Simulation summary

When BeP2 (P4_12_12) is calculated with r2SCAN, the rms displacement of Be along c at 298 K is 0.082 Å, the u_rms of Be perpendicular to c at 298 K is 0.084 Å, the rms displacement of P along c at 298 K is 0.073 Å and the u_rms of P perpendicular to c at 298 K is 0.070 Å.